DFT results

## YAl4N5 in I4/mmm, no. 139
PET-OMat-S (machine-learned potential) results
lowest optical phonon frequency at Γ (imaginary shown as negative): -165.4 1/cm

## Sr2CaTi2O7 in I4mm, no. 107, uniaxially strained by +1.5% along [001]
PBEsol+U results
computed lowest direct band-gap energy E_dir: 2.574 eV